DFT results

formula & symmetry & system & theory & remark & ²⁷Al quadrupolar coupling constant [MHz] \\
\hline
α-Al2O3 & R-3c & Ga on Al's site, charge +1, spin 1/2, about C1 symmetry, nucleus: Al with 6 O at 1.85 to 1.97 Å, 3.33 Å from the atom with the most spin & r²SCAN on HSE06 geometries & the sign means little, as η is near 1 & 1.95 \\